Calculated properties

Cs2LiMnCl6 (C2/m) | r²SCAN+U+rVV10 | electron mass parallel to the b-axis 1.5 m₀ | electron effective mass along a direction 3° from [100] 17 m₀ | electron effective mass at 3° from the normal to the ab plane 24 m₀
K2TeI4Cl2 (C2/m) | r²SCAN+rVV10 | electron mass parallel to the b-axis 0.24 m₀ | electron effective mass at 15° from the c axis 0.47 m₀ | m_n* at 15° to the bc-plane normal 0.99 m₀